According to r2SCAN+SOC, a (10-10)-oriented hexagonal intermetallic CaPt2 surface [#194] (9.3 Å thick) has a workfunction of 3.27 eV.

According to DFT (LDA), the (100) surface of LaSnSe [P4/nmm] (8.4 Å film) has a workfunction of 4.29 eV.